Task: estimate the HISS result for Sn<sub>2</sub>MnSe<sub>3</sub>S<sub>3</sub> in Cm (+1.5% (001) biaxial strain).
Answer: largest spin moment on one atom 3.922 μB